| Crystal | Symmetry | System | Method | Remark | Result |
|---|---|---|---|---|---|
| LiHfNO | Pmmn | - | DFT-PBEsol | - | min. optical phonon freq. at Γ (imag. as negative) 103.1 cm^-1 |
| tetragonal TiVAl₂ | I4/mmm | - | PET-MAD-S 1.6 (machine-learned potential) | - | min. optical phonon freq. at Γ (imag. as negative) 155.5 cm^-1 |
| rhombohedral InGa₅Sb₆ | R3 | - | DFT-PBEsol | - | min. optical phonon freq. at Γ (imag. as negative) 34.69 cm^-1 |
| trigonal CaScCu₂Ga₂ | P-3m1 | - | HISS | - | min. optical phonon freq. at Γ (imag. as negative) 95.72 cm^-1 |
| tetragonal Ba₄PbTe₅ | I4/mmm | - | DFT-HSE06 | - | min. optical phonon freq. at Γ (imag. as negative) -62.94 cm^-1 |
| tetragonal LiBeSb | P4/nmm | - | PET-MAD-S 1.6 (machine-learned potential) | - | min. optical phonon freq. at Γ (imag. as negative) 32.66 cm^-1 |
| tetragonal MnFe₂Pd₃ | P4/mmm | - | DFT-HSE06 | not the ground state; doubtful: it relaxed to a cell whose proportions differ from the given one's by over 8% | min. optical phonon freq. at Γ (imag. as negative) -279.8 cm^-1 |
| Te | P3121 | - | PBEsol+D3 | doubtful: it relaxed to a cell whose proportions differ from the given one's by over 8% | min. optical phonon freq. at Γ (imag. as negative) 82.72 cm^-1 |
| GaAl2N3 | I4/mmm | - | DFT-PBEsol | - | min. optical phonon freq. at Γ (imag. as negative) 202.0 cm^-1; orientation-averaged phonon thermal conductivity at room temperature 26.66 W/(m K); lattice thermal conductivity perpendicular to the c axis at room temperature 29.95 W/(m K); average lattice thermal conductivity of the isotopically pure crystal at room temperature 26.83 W/(m K) |
| rhombohedral Sc₆InN₇ | R-3 | - | DFT-PBEsol | - | min. optical phonon freq. at Γ (imag. as negative) 159.1 cm^-1; average ε_∞ 10.31; orientation-averaged phonon thermal conductivity at room temperature 13.53 W/(m K); lattice thermal conductivity perpendicular to the c axis at room temperature 13.62 W/(m K); κ_L,c(300 K) 13.33 W/(m K); average lattice thermal conductivity of the isotopically pure crystal at room temperature 13.54 W/(m K) |
| orthorhombic Ca₂SnTe₃ | Immm | - | DFT (LDA) | - | min. optical phonon freq. at Γ (imag. as negative) 52.81 cm^-1 |
| RbGaTe2 | I4/mcm | - | rVV10 | - | min. optical phonon freq. at Γ (imag. as negative) 49.08 cm^-1 |
| trigonal ZnSbAs | P3m1 | at the lattice parameters of HgSbAs | DFT-PBEsol | - | min. optical phonon freq. at Γ (imag. as negative) 63.72 cm^-1 |
| rhombohedral Pb₅S₂Se₂Te | R3m | uniaxial [0001] strain of +2% | HISS | - | min. optical phonon freq. at Γ (imag. as negative) 21.22 cm^-1 |
| rhombohedral As₄Se₂S | R-3m | 1.5 GPa | rVV10 | - | min. optical phonon freq. at Γ (imag. as negative) 32.43 cm^-1 |
| tetragonal In₄NAs₂Sb | I-42m | 0.5 GPa | DFT-PBEsol | - | min. optical phonon freq. at Γ (imag. as negative) 46.99 cm^-1 |